Computed values

According to r2SCAN+U, copper vanadium oxide (Cu3V2O8) in R-3m, No. 166 has a magnetization M of 0.00 μ_B/atom.